First-principles data

| Formula | Space group | Case | Theory | Remark | Result |
|---|---|---|---|---|---|
| ZrSiO4 | I4_1/amd | N atom occupying an O lattice site adjacent to a La atom occupying a Zr lattice site (N_O–La_Zr), charge q = 0, electron spin 1, symmetry ≈ Cs | PBEsol on HSE06 geometries | the ground state is unsure | total spin-up minus spin-down population of the La atoms 0.03 electrons; total spin-up minus spin-down population of the N atoms 1.51 electrons; total spin-up minus spin-down population of the O atoms 0.48 electrons; total spin-up minus spin-down population of the Si atoms 0.00 electrons; total spin-up minus spin-down population of the Zr atoms -0.02 electrons |
| hexagonal La2O3 | P-3m1 | Si atom occupying a La lattice site (Si_La), 0 charge state, S = 1/2, symmetry close to Cs | HSE06 | this charge is never the stable one; probably depends on the cell's size | total spin-up minus spin-down population of the La atoms 0.54 electrons; total spin-up minus spin-down population of the O atoms 0.46 electrons; total spin-up minus spin-down population of the Si atoms 0.00 electrons |